Calculated properties

Calculations on AlH2(CH3CH(CH3)O) adsorbed on Al-terminated γ-TiAl(110) with rev-vdW-DF2 (remark: this method missed its lab check; some starts fell apart, so it may be short-lived) yield an adsorption energy, with more negative values meaning stronger binding of -2.37 eV and a formation energy referenced to solid Al and gas-phase CH4, H2O and H2 of -0.17 eV.

Calculations on cubic cobalt disilicide (Fm-3m) with PBEsol on rescaled r2SCAN geometries (remark: not checked against measurements) yield a bulk ballistic conductance per unit area along [100] at 300 K of 0.806 ×10¹⁵ S/m².

With optB88-vdW//r2SCAN+rVV10, we obtain for the reaction ZnEt2 → C4H9Zn* + H* (by C-H scission; ZnEt2 = diethylzinc) at a full inhibitor layer of aniline (bound by aniline → C6H6N* + ½ H2; 2.6 per nm²) on bare Mo(110) surface (1.54 nm² surface unit cell) (remark: not checked against measurements; the inhibitors move aside, over an unknown barrier) an E_TS relative to the separated reactants of 1.68 eV, a ΔE‡ shift of the TS level by the inhibitor (inhibited − uninhibited, best site on each) of 3.08 eV and an E(adsorbed products) − E(separated reactants) of 1.23 eV.

Calculations on one CH4 molecule in a-SiC:H with 42 at.% H (modeled as Si40C44H60) (most favorable site in one cell, center to nearest glass atom 2.2 Å before insertion, shortest contact after insertion 1.89 Å for H–H) with rev-vdW-DF2 on r2SCAN+rVV10 geometries (remark: not checked against measurements; the glass is a bond-switching model) yield a solution energy (relative to the free gas, negative if bound) of 0.15 eV.

Calculations on a freestanding 0.64 nm thick membrane with (001) surface orientation, made of orthorhombic titanium disilicide (Fddd) (a < b < c setting, 3 atomic layers thick, ordered H adlayer on the top surface at 5.1 atoms/nm², T = 300 K, transport along [100]) with r2SCAN (remark: not checked against measurements) yield a Sharvin conductance per width G_Sh/W at a Fermi-level offset of -0.2 eV of 3.55 G₀/nm, a Sharvin conductance per width G_Sh/W at a Fermi-level offset of -0.1 eV of 3.26 G₀/nm, a Sharvin conductance per width G_Sh/W at a Fermi-level offset of +0.1 eV of 3.71 G₀/nm and a Sharvin conductance per width G_Sh/W at a Fermi-level offset of +0.2 eV of 5.09 G₀/nm.

Calculations on iridium–aluminum divacancy in cubic AlIr (Pm-3m) with r2SCAN (remark: not checked against measurements; pairs of vacancies form at almost no cost in this crystal) yield an association energy (Al vacancy and Ir vacancy, positive if bound) of -0.47 eV.

With rev-vdW-DF2, we obtain for an ordered monolayer of the carboxylic acid C13H26O2 (R-COOH → RCOO* + ½ H2, R = dodecyl) on pristine Co(0001) (areal density 3.81 nm⁻², 1-molecule supercell) (remark: this kind of calculation missed its lab check; such changes were mostly too negative) a ΔΦ of -1.41 eV.

Calculations on an isolated neutral Y–Zr atom pair (interaction energy as a fraction of the bare internuclear repulsion, lowest state identified) with scalar-relativistic r2SCAN (remark: not checked against measurements) yield a Coulomb screening function at an internuclear distance of 0.7 Å of 0.0241, a Coulomb screening function at an internuclear distance of 0.8 Å of 0.0173, a Coulomb screening function at an internuclear distance of 0.9 Å of 0.0125 and a Coulomb screening function at an internuclear distance of 1 Å of 0.00895.